DFT results

TiCuAu2 [No. 59]; r2SCAN; real permittivity ε′ at 633 nm: 0.57; imaginary part of the relative permittivity at 633 nm: 16